| Crystal | Symmetry | System | Theory | Surface formation energy [J/m²] |
|---|---|---|---|---|
| Be2SiS2Br4 | Ibam, No. 72 | (510) face | r2SCAN meta-GGA | 0.0 |
| SrNd2Ga2O7 | P42/mnm | (111) surface | r2SCAN meta-GGA | 1.3 |